Simulation summary

Crystal	Case	Theory	Remark	Electromechanical coupling kt² [%]
hafnium-doped wurtzite AlN (6.25% of the cation sites) with 2.08% compensating cation vacancies	(0001) film, +1% epitaxial strain, one Al44Hf3N48 SQS supercell	DFT (r2SCAN)	the same calculation in r2SCAN+rVV10 missed its lab check	11.5
wurtzite GaN with Y on 8.33% of the cation sites	(0001) film at +2% biaxial strain, one quasi-random Ga44Y4N48 cell	DFT (PBEsol)	not checked against measurements	5.8
wurtzite Al0.75Sc0.25N alloyed with Y at 16.7% of the cation sites	(0001) film, +1% epitaxial strain, one Al28Sc12Y8N48 SQS supercell	DFT (PBEsol)	the same calculation in r2SCAN+rVV10 missed its lab check	28.9
wurtzite-structure GaN containing 2.08 at.% lithium and 4.17 at.% silicon relative to total cations	relaxed lattice parameters and positions (zero stress), one Ga45Si2LiN48 SQS, no configurational averaging	DFT (PBEsol)	not checked against measurements	1.5